DFT results

Si vacancy with added 3 H near the interface of SiO$_2$ on Si(001) (model 2), 2.7 Å into the Si from interface 1 | HISS (remark: one site in one model; one charge is only metastable; includes a wider rearrangement of the stack; the same calculation in HSE06 missed its lab check) | transition level above valence band of Si (0/-1): 1.51 eV
V_Si near the Si$_4$O$_5$N$_2$/Si(001) interface, 1.0 Å into the Si from interface 1 | HISS (remark: one site in one model; the same calculation in HSE06 missed its lab check) | transition level above valence band of Si (+1/0): 0.70 eV
V_O + 2H defect close to the HfSiO$_4$/Si(001) interface, 0.4 Å into the amorphous HfSiO4 from interface 1, the upper (001) face of Si against HfSiO4 | r2SCAN meta-GGA (remark: one site in one model; one charge is only metastable; the passivant doesn't stay bonded at the defect; the same calculation in HSE06 missed its lab check) | transition level above valence band of Si (+1/0): -0.23 eV